Calculated properties

HSE06 ΔSCF on r²SCAN geometries predicts that the Te-Cu pair (TeAs–CuGa) in zinc-blende GaAs in F-43m, #216 (charge -1, atom: Te with 1 Cu at 2.56 Å and 3 Ga at 2.64 Å, part of the defect) (remark: such values missed their lab check, which had only other elements; one k-point can split like atoms by about 0.3 eV) has a Te 3d core-level binding energy shift relative to substitutional Te on the As site in charge state +1 of -0.78 eV.